With HSE06, we obtain for the (010) surface of La2PtSn2 [C2/m] (9.3 Å film) (remark: doubtful: it includes the strain energy of another functional's geometry) a surface energy per unit area of 1.21 J m-2.

Calculations on a (11-20) slab of H1 Na1 S1 [R3m, #160] (19.9 Å thin film) with r2SCAN+D4 yield a surface energy per unit area of 0.35 J m-2.

Calculations on the (010) surface of KLiBr2 [Cmcm] (21.7 Å film) with PET-MAD-S 1.6 (machine-learned potential) yield a surface energy per unit area of 0.24 J m-2.

Calculations on the (100) surface of LaPd5Ag2 [I4/mmm] (10.4 Å film) with AM05 (remark: doubtful: it includes the strain energy of another functional's geometry) yield a surface energy per unit area of 1.42 J m-2.

Calculations on a (001) slab of C3 Mo1 Ti3 [Cmcm, #63] (4.3 Å thin film) with HSE06 (remark: doubtful: it includes the strain energy of another functional's geometry) yield a surface energy per unit area of 1.88 J m-2.

Calculations on a (10-11) slab of Mo1 Pd2 [R-3m, #166] (11.9 Å thin film) with BLYP (remark: doubtful: it includes the strain energy of another functional's geometry) yield a surface energy per unit area of 1.22 J m-2.

With optB88-vdW, we obtain for the (11-20) surface of CoPtNiSi3 [R3m] (7.4 Å film) (remark: doubtful: it includes the strain energy of another functional's geometry) a surface energy per unit area of 1.69 J m-2.

With PBEsol, we obtain for a (100) slab of Pd5 Si1 Zn2 [Pbam, #55] (10.7 Å thin film) a surface energy per unit area of 1.60 J m-2.

Calculations on a (110) slab of Mg2 Ni2 Sc3 [Cmmm, #65] (7.2 Å thin film) with PET-OMat-S (machine-learned potential) yield a surface energy per unit area of 1.19 J m-2.

With r²SCAN, we obtain for a (100) slab of Al1 Ge2 Pd7 [I4/mmm, #139] (4.0 Å thin film) a surface energy per unit area of 1.40 J m-2.

With r2SCAN+D4+SOC, we obtain for the (001) surface of Bi5Se8 [F-43m] (17.9 Å film) (remark: doubtful: it includes the strain energy of another functional's geometry) a surface energy per unit area of 0.22 J m-2.

With HSE12, we obtain for a (110) slab of Ag4 Pd5 Zn1 [P4/mmm, #123] (4.0 Å thin film) (remark: doubtful: it includes the strain energy of another functional's geometry) a surface energy per unit area of 1.14 J m-2.